Simulation summary

Within r2SCAN+U, Na2NiSi4O10 in No. 2 is found to have an effective density of valence states at 300 K of 7.9e+20 per cm³, a distance to the next valence band of its spin of 0.03 eV and a distance to the valence top of the other spin of 0.28 eV.

Zr2Zn16In in R3m was studied in r²SCAN, where its bulk modulus equals 106 GPa.

Ca2Ir2P in C2/c was studied in r²SCAN, where its elastic constant (C46) equals 5.5 GPa.

FeZrTaO6 in No. 102 was studied in HSE06, where its calculated band gap equals 3.60 eV.

ordered ZnTe0.8S0.2 in No. 44 was studied in r2SCAN+rVV10 shifted to the HSE06 gap, where its refractive index at long wavelengths equals 2.67, its electronic permittivity equals 7.15, its refractive index at 589 nm equals 2.94, its birefringence at long wavelengths equals 0.018, its birefringence at 589 nm equals 0.014 and its onset of direct absorption at 1 per μm equals 2.26 eV.

FeNi2 in No. 12 was studied in r²SCAN, where its mean Bader charge (Fe) equals 0.35 e and its mean Bader charge (Ni) equals -0.17 e.

Within r²SCAN, Rb6I3Br2Cl in No. 12 is found to have a r2SCAN gap without the coupling of 4.43 eV.

Within r²SCAN, YbPt in No. 62 is found to have a log moment slope with log volume of -0.49 and a hydrostatic bulk modulus of 93.1 GPa.